Simulation summary

DFT-PBEsol gives Ni transport along the (10-12)/[1-210] symmetric tilt grain boundary in hexagonal close-packed Ru (remark: the same calculation in r2SCAN missed its lab check) an energy barrier for migration along [1-210] of the pair formed by Ni on a Ru site and a Ru vacancy of 2.70 eV, an energy barrier for migration along [10-1-1] of the pair formed by Ni on a Ru site and a Ru vacancy of 2.78 eV and a diffusion barrier of the Ni interstitial or interstitialcy along [1-210] of 0.75 eV.
r2SCAN+rVV10 gives the reaction Sc* + F* + H2O(g) → Sc(OH)* + HF(g) at a top Sc atom (originally bonded to 5 F) on fivefold-coordinated site on ScF3(100) (1.62 nm² slab cell) (remark: not checked against measurements; includes a rearrangement of the surface) an energy of reaction for ligand uptake of 0.45 eV.
ωB97X-D3(BJ) gives the gas-phase transition structure for abstraction by Br from AlH(CH3)2, forming AlH(CH2)(CH3) and HBr (on the S = 1/2 spin surface) a d(C–H) of the breaking bond of 2.14 Å, a Mayer bond order of the scissile carbon–hydrogen bond of 0.09, a d(Br–H) of the forming bond of 1.45 Å and a forming-bond Br-H Mayer BO of 0.88.
DFT-r2SCAN predicts that an O–Be defect pair (OAs–BeAl) in cubic aluminium arsenide (charge 0, C3v symmetry, local vibrational mode: the 3rd highest of 7) (remark: may lie within the host's longitudinal optical band) has a harmonic ¹⁶O → ¹⁸O isotope shift for the defect O atom of -3.6 1/cm.
RPBE ΔSCF on r2SCAN+rVV10 geometries predicts that a surface Mo atom (bonded to O and 10 Mo, and to N of the adsorbate; 0.9 Å below the adsorbate-free surface's top heavy atom) beside intact adsorbed Hf(NEtMe)4 on Mo(110), with half a layer of O in threefold hollows (2×1) (coverage 0.55 per nm²) (remark: its lab check passed, but had no case like this; at best metastable, as a reacted form is lower) has an EB(Mo 3d5/2) (EF = 0, calibrated to one experimental line) of 228.14 eV and a ΔBE(Mo 3d5/2) vs. the substrate peak of 0.24 eV.
r2SCAN+rVV10 predicts that Pt at the Mo position (PtMo) in alpha-molybdenum(IV) telluride (remark: this charge state isn't settled) has a Bader charge on Pt for defect charge state q = 0 of -0.53 e, a Bader charge on Pt for defect charge state q = -1 of -0.55 e and a Bader charge on Pt for defect charge state q = -2 of -0.55 e.
DFT-HSE06 predicts that Ga replacing As near the interface between pseudomorphic In0.5Ga0.5As and the InP(001) substrate (at a depth of 6.7 Å in the In0.5Ga0.5As from interface 1, with 2 Ga + 2 In as nearest neighbors) (remark: one site in one model; this method missed its lab check) has a spacing of the (q/q−1) and (q+1/q) charge transition levels, U_eff = ε(q/q−1) − ε(q+1/q), at q = -1 of 0.30 eV.
r2SCAN on HSE06 geometries predicts that N on O's site next to Sc on Hf's site in HfO2 (space group Pca21) (charge +3, spin 1/2, on the O site with 3 Hf at a mean 2.10 Å, about C1 symmetry, nucleus: O with 4 Hf at 2.12 to 2.28 Å, 2.51 Å from the atom with the most spin) (remark: the electron may be partly the host's own; in a test radical the isotropic part was over 25% off the all-electron value) has a ¹⁷O A_iso of -5.80 MHz and a ¹⁷O anisotropic hfi parameter (A∥ − a)/2 of -3.65 MHz.
DFT-r2SCAN gives an In atom (neighbours O at 2.08, 2.10, 2.12, 2.14 and 2.35 Å; nearest metal Zn at 3.00 Å; 2.36 Å from the defect) at an O vacancy (charge +2; the missing O was bonded to 2 In and 2 Zn; nearest metals In at 2.4 Å, Zn at 2.5 Å, Zn at 2.7 Å, In at 2.8 Å and Zn at 2.9 Å) in In-Zn-O in the amorphous phase (In:Zn at. ratio 1:2) (remark: such values missed their lab check, which had only other elements; a learned potential made the glass; includes a lasting rearrangement of the glass) a C_Q(¹¹⁵In) of 147 MHz and an EFG tensor asymmetry of 0.78.
DFT-r2SCAN predicts that a Ga atom (bonded to 4 O; 3.80 Å from the defect) at an O vacancy (charge 0; the missing O was bonded to 1 In, 1 Ga and 1 Zn; nearest metals Zn at 1.6 Å, Ga at 1.6 Å, In at 2.2 Å, Ga at 3.2 Å and Ga at 3.7 Å) in amorphous In-Ga-Zn-O (In:Ga:Zn = 3:2:1) (remark: such values missed their lab check; a learned potential made the glass) has a ⁷¹Ga quadrupolar coupling constant C_Q of -17.3 MHz and an EFG tensor asymmetry of 0.32.
r2SCAN+rVV10 gives the reaction PH2* → PH* + H* (decomposition of an adsorbed fragment; the group's H moves to a surface C atom that is two bonds from its site) at two neighbouring top atoms (C-PH2 and bare C) on otherwise H-covered diamond(111) surface (A_cell = 0.88 nm²) a final-state H–C bond length (new bond) of 1.11 Å.
DFT-r2SCAN gives a Ge dangling bond (backed by two Si and one Ge) near the interface of SiO2 on relaxed Si0.5Ge0.5(001) (0.5 Å into the Si0.5Ge0.5 from interface 2, total charge 0, reaction: Ge-H + HF → Ge-F + H2) (remark: one path at one site in one model; the products have a lower arrangement; only H's modes are counted; not checked against measurements) a ZPE correction to the forward barrier (H) of -0.129 eV, a zero-point energy of the transition state minus that of the reactant state, with deuterium of -0.091 eV, a ΔZPE of the reverse barrier with hydrogen of -0.048 eV, a ΔZPE of the reverse barrier with deuterium of -0.034 eV, a zero-point energy correction to the reaction energy, with hydrogen of -0.082 eV and a reaction-energy shift from zero-point motion for ²H of -0.058 eV.
RPBE//rev-vdW-DF2 gives the reaction Sc(acac)3(g) + SiH3N(CH3)2(g) → ScSi(s) + 9/4 CH3C(O)CHCCH2(g) + CH3NCH2(g) + 15/4 CO(g) + 23/4 H2(g) (acac: acetylacetonate) (remark: this method missed its lab check, putting depositions too far uphill) a ΔE_rxn (electronic) of 14.18 eV, a Gibbs free energy of reaction at 200 °C and 1 bar partial pressure of each gas of 5.12 eV, a Gibbs free energy of reaction at 300 °C and 1 bar partial pressure of each gas of 3.54 eV and a Gibbs free energy of reaction at 400 °C and 1 bar partial pressure of each gas of 1.96 eV.
ωB97M-V/C-PCM//B3LYP-D4 gives the oxidation of the Si–Ge bond in the SiGe cluster model SiH2(GeH3)-GeH3 by H2O2 in aqueous solution (concerted oxidation pathway, an alternative to the lowest one located, 2 additional explicit waters, etchant concentration 1 mol/L) (remark: this method missed its lab check; ωB97M-V's barriers for Ge and SiGe are far above those from measured etch rates) a Gibbs free energy barrier at 25 °C (largest rise from the reactants or any preceding minimum) of 142.8 kJ mol⁻¹.
DFT-r2SCAN gives vacancy-mediated migration of Ca in vanadium(III) nitride (space group P-6m2, no. 187) (substitutional on the V site, paired with a V vacancy, chemical potentials limited by the elemental phases or spontaneous vacancy formation, competing compounds neglected) (remark: this method missed its lab check; a structure wasn't relaxed in its final electronic state; diffusion in real samples may be far faster) a V-rich activation energy for diffusion via equilibrium vacancies of 6.37 eV and a N-rich activation energy for diffusion via equilibrium vacancies of 3.66 eV.
RPBE on r2SCAN geometries predicts that interstitial Sb (Sb_i) in trimolybdenum silicide (space group Pm-3n, no. 223) (remark: not checked against measurements; it pushes an atom of Si off its site) has an E_sol(Sb) vs. bulk Sb of 7.30 eV.
rev-vdW-DF2 predicts that an interstitial O atom beneath the PtSi(011) surface with Si termination (cell axes ordered b < a < c, 5.1 atoms/nm² of O (4 per cell), weakest-bound adatom at its most stable site no deeper than 2.37 Å, remaining adatoms on the surface) (remark: the layer reconstructs the surface, and other reconstructions may be lower; a whole plane shifted sideways, so it may depend on the slab's size; metastable, as a structure with a displaced host atom lies over 1 eV lower) has a greatest distance moved by a host atom under the combined influence of the cell's O atoms of 1.73 Å and a substrate deformation energy per supercell caused by all its O atoms of 4.08 eV.
transition-state theory on ωB97M-V//r2SCAN+rVV10 with a CCSD(T) cluster correction predicts that the etch step (*O)3Si(OH) + HCl(g) + H2O(g) → (*O)3SiCl + H2O(g) + H2O(g) (HCl replacing OH, with H2O as the proton's relay) on amorphous SiO2 surface bearing 4.1 OH per square nanometre (site with one Si atom initially bonded to four O atoms (1.59, 1.61, 1.64, 1.65 Å), 1.45 nm² surface cell) (remark: r2SCAN+rVV10 missed its lab check on barriers; a higher saddle may lie on the way; one patch of a glass that a learned potential made; one site of one small amorphous model; the products lie above the transition state; the saddle covers only a later part of the step; the surface is metastable, as it has a lower form) has a log10 of the rate constant (s⁻¹) from the adsorbed state at 25 °C of -9.2, a log10 of the rate constant (s⁻¹) from the adsorbed state at 250 °C of 0.0 and a log10 of the rate constant (s⁻¹) from the adsorbed state at 600 °C of 4.8.
LAK on r2SCAN geometries predicts that an In atom (bonded to 5 O; 3.74 Å from the defect) at interstitial H (charge -1; as a hydroxyl; nearest metals In at 2.5 Å, In at 2.6 Å, In at 2.8 Å, In at 2.9 Å and In at 3.0 Å) in amorphous-phase In2O3 (remark: such values missed their lab check, which had only other elements; a learned potential made the glass; it may ionize in a larger cell; metals trap two of the electrons, and in HSE06 such forms are almost never as stable as charge +1; includes a lasting rearrangement of the glass) has a C_Q(¹¹⁵In) of 161 MHz.
r2SCAN-D4/SMD//B3LYP-D4 predicts that the aqueous cleavage of the Si-Si bond of SiH(OH)2-SiH3 (a cluster model of silicon) by HF with H3O⁺ (3 further explicit waters, etchant at 1 mol/L, its parts already together, associative path) (remark: this method missed its lab check) has a free energy of the pre-reaction complex with respect to the isolated reactants at 25 °C of 13.8 kJ mol⁻¹, a free energy of TS1 with respect to the isolated reactants at 25 °C (Si–F formation with 2 H transfers) of 59.4 kJ mol⁻¹, a ΔG of the first intermediate (adduct) vs. separated reactants at 25 °C of 43.3 kJ mol⁻¹, a free energy of the second transition state (Si–Si bond breaking) with respect to the isolated reactants at 25 °C of 99.8 kJ mol⁻¹, a Gibbs energy of the 2nd intermediate with respect to the infinitely separated reactants at 25 °C (bond ruptured, new group attached to the centre) of 69.9 kJ mol⁻¹ and a product-complex free energy at 25 °C, referenced to the free reactants of -107.1 kJ mol⁻¹.
r2SCAN+rVV10 gives the reaction H2O → OH* + H* (dissociative adsorption) on clean Cu(111) (in-plane supercell area 0.88 nm²) a d(H–O) at the TS (bond cleaved) of 1.40 Å and a lower bound on the TS imaginary frequency of 1349 1/cm.
TASK on r2SCAN+rVV10 geometries gives a wurtzite-phase Al0.67Sc0.33N(0001) layer between two molybdenum (110) contacts held at the same potential (8 cation planes thick, ordered alloy with zigzag chains of the rarer cation, bcc Mo strained to fit the film, abrupt single-domain model, with W in place of the metal of the electrode's first plane at its top interface, polarized away from the top interface) (remark: not checked against measurements) a shift in the top-interface electron SBH from the unmodified interface's of -0.03 eV.
r2SCAN+rVV10 predicts that the reaction Al(OiPr)3* → Al vacancy + Al(OiPr)3(g) at a top Al atom (originally bonded to 3 F and 3 O) on F-terminated α-Al2O3(0001) (10.2 F/nm²) (restructured surface, 1.37 nm² supercell) (remark: not checked against measurements; the surface has many rebuilt forms, and lower ones may exist) has a desorption energy (E_des) of the etch product of 7.35 eV.
HISS predicts that a H–C defect pair (H_i–C_O) in ordered Hf0.5Zr0.5O2 (space group Pc, no. 7) (1Hf+2Zr-coordinated O site (mean 2.11 Å), net spin polarization 0 μB in the +1 charge state and 1 μB in the 0 charge state) (remark: one charge is never the lowest (negative U); this method missed its lab check) has a (+/0) donor level above the valence band of 3.84 eV and a (+/0) donor level below the conduction band of 2.65 eV.
ωB97X-D3(BJ) gives the complex formed between RuCl4 and CH3 prior to the gas-phase abstraction yielding RuCl3 and CH3Cl (spin doublet) (remark: a ground state's spin is unsure) a S_rel (298 K, 1 bar, separated reactants as zero) of -141.5 J/(mol K).
ωB97X-D3(BJ) predicts that gas-phase silyl group transfer between Ti(CH3)Cl3 and SiHCl3 producing Ti(SiCl3)(CH3)Cl2 and HCl has a ΔrS(298 K, 1 bar) of -1.5 J/(mol K) and a ZPE correction to ΔH_rxn of -9.8 kJ mol⁻¹.
DFT-HSE06 predicts that Ti on Hf's site next to a vacancy of O in HfSiO4 (space group I41/amd) (in its lowest form at each charge) (remark: not checked against measurements) has a P_min (q = 0), lowest principal value of the elastic dipole tensor Pij (P > 0 for expansion) of -17.7 eV, a P2 (q = 0), elastic dipole tensor eigenvalue with P1 ≤ P2 ≤ P3 (positive for expansion) of -13.1 eV and a largest eigenvalue of the defect force-dipole tensor at charge 0 (positive when the defect expands the lattice) of -12.9 eV.
HSE06 on r2SCAN geometries predicts that SiGe (F-43m) at 6.25% Mn occupancy of the Si site (1.5×10²¹ Mn atoms per cm³) (periodically doped ordered alloy, neutral impurities, r2SCAN cell parameters from before doping, excluding SOC) (remark: not checked against measurements; its carriers are neither clearly free nor bound; the valence band edge is ill-defined) has a shift due to doping of the lowest-energy majority-spin level arising from the splitting of the valence band maximum (VBM) of -0.621 eV, a spectral weight, lowest split VBM level (majority spin) of 39 %, a shift of the second-lowest majority-spin VBM-derived level upon doping of 0.912 eV and a majority-spin spectral weight carried by the second-lowest level arising from the splitting of the valence band maximum (VBM) of 56 %.
DFT-HSE06 gives Si on Zr's site next to Ti on Zr's site in monoclinic ZrO2 (space group P21/c) (charge +1, spin 1/2, about C1 symmetry, nucleus: O with 3 Zr at 2.03 to 2.21 Å, 2.79 Å from the atom with the most spin) (remark: a lower, rearranged state exists) a ¹⁷O A_iso of -4.38 MHz, a ¹⁷O anisotropic hfi parameter (A∥ − a)/2 of -4.16 MHz, a nuclear quadrupole coupling constant of ¹⁷O of -0.56 MHz, an asymmetry parameter of the electric-field-gradient (EFG) tensor of 0.25, a Voronoi spin population of the atom of 0.023 electrons and an integrated s spin density inside the atomic PAW sphere of 0.001 electrons.
ωB97M-V//r2SCAN+rVV10 gives the reaction Ga(Me2amd)* + 2 F* → Ga vacancy + GaF2(Me2amd)(g) (Me2amd = N,N'-dimethylacetamidinate) at a top Ga atom (originally bonded to 6 F) on GaF3(01-12) surface at a six-coordinate site (2.01 nm² slab cell) (remark: not checked against measurements) a desorption energy (E_des) of the etch product of 5.28 eV.
ωB97X-D3(BJ) predicts that an intermediate of the gas-phase protolysis PtF6 + HI → PtF5I + HF (triplet, whose only reacting bonds are the old Pt-F and the new H-F) has a H-F internuclear distance for the bond formed in going from reactants to products of 0.98 Å and a H-F Mayer bond order (bond formed by the reaction) of 0.81.
r2SCAN ΔSCF on HSE06 geometries gives a Zn atom (bonded to 4 O at 1.92 to 2.19 Å; 3.3 Å from the defect's centre; 6.2 Å into the amorphous InGaZnO4 from the interface) at an O vacancy with added 2 H (charge +4; 6.0 Å into the amorphous InGaZnO4 from the interface) in a stack of non-crystalline SiO2 layer over a non-crystalline InGaZnO4 underlayer (remark: atoms' shifts narrowly missed their lab check; one small model of the interface; includes a wider rearrangement of the stack; an unsure alignment; the passivant doesn't stay bonded at the defect) a Zn 2p core-level shift with respect to the mean binding energy in the interior of a-InGaZnO4 without the defect of 0.61 eV.